crystal  case  theory  remark  result
freestanding (-101)-oriented monoclinic HfO2 (P21/c) thin film with a thickness of 8 cation layers  at +3% biaxial strain, bare  r2SCAN+rVV10  not checked against measurements; the k-mesh can miss a band edge  E_ea relative to the bulk conduction-band edge (mean of both sides) 1.98 eV
a free-standing (110) film of 8 cation layers cut from monoclinic (P21/c) Hf0.5Zr0.5O2  Hf and Zr in alternate planes, with 5 H2O taken up on each face per 38 Å² cell  one-shot HSE06 on r2SCAN+rVV10 orbitals and geometries  not checked against measurements; some molecules are loosely bound and turn easily; sensitive to the arrangement of H; the k-mesh can miss a band edge  electron affinity (EA) from the bulk conduction band minimum, higher-vacuum-level face 2.07 eV; EA (bulk band edge, lower-vacuum-level surface) 1.83 eV
vacuum-separated ZrO2 (111) slab containing 5 cation planes and constructed from the non-centrosymmetric orthorhombic structure (space group Pca2_1)  polar axis c, with 1 HF taken up on each face per 46 Å² cell  one-shot HSE06 on r2SCAN+rVV10 orbitals and geometries  not checked against measurements; it may have no barrier to the lower form; sensitive to the arrangement of H; only metastable; the k-mesh can miss a band edge  electron affinity (EA) based on the bulk conduction band edge, on the face with positive polarisation charge 2.22 eV; E_ea relative to the bulk conduction-band edge (negatively polarised face) 3.70 eV